Computed values

[PET-OMat-S (machine-learned potential)] CaPdGa4 (Cmcm): shear modulus (VRH average) = 27.68 GPa, Young's modulus (Voigt–Reuss–Hill average) = 72.51 GPa, polycrystalline Poisson's ratio ν (Hill average) = 0.310, longitudinal wave velocity of the polycrystalline aggregate = 4.045 km s⁻¹, polycrystalline transverse sound velocity = 2.124 km s⁻¹, Debye temperature derived from elastic moduli = 264.2 K
[LDA] BaSrCaFeO₆ (F4̄3m): DOS near E_F (about ±0.2 eV) = 0.424 states/eV per atom, spin polarization near the Fermi level = -75.90 %, largest atomic spin magnetic moment = 2.240 Bohr magnetons
[PBEsol] La₂InO₂ (I4/mmm), +1.6% equibiaxial strain in (001): V/N = 23 Å^3/atom
[PBEsol] NbCo₄Pt (F4̄3m), +1.5% equibiaxial strain in (001): magnetic moment = 0.8 μB/atom
[EAM (force field)] AlCoAg14 (Cmmm): shear modulus (VRH average) = 34.12 GPa, Young's modulus (Voigt–Reuss–Hill average) = 92.51 GPa, polycrystalline Poisson's ratio ν (Hill average) = 0.356, longitudinal wave velocity of the polycrystalline aggregate = 3.915 km s⁻¹, polycrystalline transverse sound velocity = 1.853 km s⁻¹, Debye temperature derived from elastic moduli = 243.0 K
[PBEsol] Ni₂FeGaN (P4/mmm) (remark: without LO-TO splitting): ω_max(Γ) = 628 cm-1
[PET-MAD-S 1.6 (machine-learned potential)] Hg₂ZnSSe₂ (Cmc2₁): V/N = 26 Å^3/atom
[HISS] W₄Ag (I4/m): C33 = 440.0 GPa, C44 = 115.8 GPa, polycrystalline Poisson's ratio ν (Hill average) = 0.349, longitudinal wave velocity of the polycrystalline aggregate = 4.837 km s⁻¹, polycrystalline transverse sound velocity = 2.326 km s⁻¹, Debye temperature derived from elastic moduli = 309.0 K
[PBEsol] PrAuAl₃ (I4mm): magnetic moment = 0.4 μB/atom
[MS0] UIrGa5 (P4/mmm): E_form = -0.4 eV per atom
[r²SCAN+D3(BJ)] CH₆N₃O₄Re (P1̄), 2 GPa (remark: doubtful: two programs disagree under rVV10): minimum first-shell coordination distance d_min of O = 1.736 Å
[RPA@r²SCAN] Pd₂GeS₆ (C2/m): E_form = -0.3 eV per atom
[r²SCAN] MnFe₃ (Pmma) (remark: doubtful): V/N = 13 Å^3/atom
[BEEF-vdW] InSc₂Ni (P4/mmm): DOS near E_F (about ±0.2 eV) = 0.635 states/eV per atom, avg. Fermi velocity v_F = 4.204 10⁵ m/s
[r²SCAN+D3(BJ)] Zr3PtS2Se6 (P2/m): E_form = -1.3 eV per atom
[OFR2] PtAu₂InBi (P3m1): computed energy band gap = 0.0 eV